Simulation summary

A substitutional platinum dopant in cubic diamond (carbon) (charge -1, spin 3/2, about Td symmetry, nucleus: Pt with 4 C at 1.88 Å, part of the defect and with the most spin) was studied in PBEsol on HSE06 geometries (remark: transition-metal guests' couplings missed their lab check; the orbital term is left out, and may be large), where its anisotropic ¹⁹⁵Pt hyperfine coupling constant b (A∥ = a + 2b) equals 0.00 MHz.